Crystal, Space group, System, Method, Remark, Result, experimental value
rock-salt InP, -, -, GFN1-xTB (tight binding), -, K_0 100 GPa, "bulk modulus = 130 GPa (NaCl, high-pressure phase, extrapolated to zero pressure, ADXD)"
Li8SrCaB4O12, P2/m, -, PBE+D3(BJ), -, m_e* 0.60 mₑ, -
GeSi7, Amm2, 4.5 GPa, GFN1-xTB (tight binding), -, calculated direct band gap 0.341 eV, -
CuAu-type PtNi, -, 8 GPa, AM05, -, average volume per atom 12 Å³ per atom, -
MoReS3Se, P3m1, -, optB88-vdW, -, DOS near E_F (about ±0.2 eV) 0.411 states/eV per atom, -
NbSiC2, P-4m2, -, PBEsol, -, DOS near E_F (about ±0.2 eV) 0.637 states/eV per atom; average band velocity magnitude at E_F 3.551 10⁵ m/s, -
HfSSe, P2/m, +1% strain applied along the [001] axis, rev-vdW-DF2, -, average volume per atom 24 Å³ per atom, -
ilmenite-type LiNbO3, R-3, 4 GPa, PBEsol, -, lowest optical-branch frequency at the BZ center (negative for an imaginary mode) 173.2 cm⁻¹, -
BAs, P63/mmc, +1.5% biaxial strain in the (0001) plane, r2SCAN+rVV10, -, elastic strain energy 11.30 meV/atom; mean biaxial stress (tension positive) 6.354 GPa, -
NiCu, C2/m, -, LDA, -, DOS near E_F (about ±0.2 eV) 1.082 states/eV per atom; average band velocity magnitude at E_F 2.342 10⁵ m/s; spin polarization near the Fermi level -33.22 %; maximum atom-resolved spin moment 0.172 μB, -
Ag2GaAlS4, I-4, -, PBEsol, -, C13 63.85 GPa; C33 86.92 GPa; C44 26.27 GPa, -
LiNbP3O10H, C2, -, PBE, doubtful: it includes the strain energy of another functional's geometry, E_f -2.0 eV atom⁻¹, -